{"compound": "BC2Li2", "space_group": "I4/mmm, no. 139", "system": "fixed Ga2BC2 cell", "method": "DFT (PBEsol)", "density of states within about 0.2 eV of the Fermi level [states/eV per atom]": 0.559}